r2SCAN+rVV10 run on pseudomorphic copper film two atomic layers thick on (110)-oriented tungsten (remark: the added element's arrangement is assumed) finished: ε_d (surface-layer Cu, E_F = 0) = -2.30 eV